| Formula | Symmetry | System | Method | Remark | Electron affinity [eV] | measured |
|---|---|---|---|---|---|---|
| GaAl2As2P | Cm | (010) surface, 6.0 Å film | PBE | - | 4.96 | - |
| WMoS2Se2 | #8 | two-dimensional crystal, 2 layers | HSE06@PBE | doubtful | 3.21 | - |
| SrCaTi2O6 | I-42m | (100) surface, 8.1 Å film | PBEsol | - | 3.75 | - |
| cadmium(II) telluride (CdTe) | - | (110) slab, about 9 Å thick | LDA | - | 3.85 | - |
| Ge2SSe | #26 | two-dimensional crystal, 3 layers | HSE06@PBE | doubtful | 3.23 | - |
| O3-type sodium thiochromite (11-20) surface | - | 8.8 Å film | PBEsol | - | 3.99 | - |
| Ga3AlN3P (010) surface | #8 | 6.7 Å film | rev-vdW-DF2 | - | 3.98 | - |
| monoclinic ZrO2 | P21/c | (001) surface, 10.3 Å film | r2SCAN | - | 3.32 | ZrO2 (phase not stated): electron affinity 2.4 eV |